Crystal, Space group, Theory, Result
monoclinic CKN3O2, "P21/c, monoclinic", r²SCAN shifted to the HSE06 gap, "n (λ = 589 nm, E at 12° to c) 1.51; refractive index n along [010] at λ = 589 nm 1.61; real part of the refractive index at 589 nm with the electric field 31° off the a axis 2.02"
tetragonal CuFeSi2Y, "I-4m2, tetragonal", DFT-r2SCAN, 4d-projected local density of states at the Fermi level per eV per yttrium atom 0.51; 3d-projected local density of states at the Fermi level per eV per iron atom 0.86; 3d-projected local density of states at the Fermi level per eV per copper atom 0.077; 3p-projected local density of states at the Fermi level per eV per silicon atom 0.17
hexagonal CsMo3Te3, "P63/m, hexagonal", r²SCAN+rVV10, smallest molybdenum–molybdenum separation d_min 2.64 Å; shortest Mo–Te distance 2.82 Å; shortest Cs–Te distance 3.83 Å
C8H18Cd2Cl4N2O6, P21/c, r²SCAN+rVV10, B/G 2.54; longitudinal wave speed cL 3.94 km s⁻¹; transverse acoustic velocity 2.00 km s⁻¹; mean acoustic wave velocity 2.24 km s⁻¹; θD 306 K; minimal lattice thermal conductivity (k_min) 0.93 W/mK
OsSbS, P21/c, DFT-r2SCAN, elastic modulus c44 96.6 GPa; elastic modulus c55 95.8 GPa; elastic modulus c66 120 GPa; elastic modulus c15 22.5 GPa; elastic modulus c25 -17.5 GPa; elastic modulus c35 -2.5 GPa
tetragonal Bi2Ga2Rb, "I4/mmm, tetragonal", r²SCAN+rVV10, E_f -0.23 eV atom⁻¹
Sc2Ru3Zn, R-3m, DFT-r2SCAN, mean atoms-in-molecules (AIM) charge on Sc 1.55 e; mean atoms-in-molecules (AIM) charge on Ru -0.97 e; mean atoms-in-molecules (AIM) charge on Zn -0.17 e
orthorhombic Co5Fe3, "Fmmm, orthorhombic", DFT-r2SCAN, real relative permittivity (n² − k²) at 633 nm -1.6; imaginary permittivity ε″ at 633 nm 17